Calculated properties

[SevenNet-0 (machine-learned potential)] GeP4PbZn2 in I-4: E_form = -0.05 eV atom⁻¹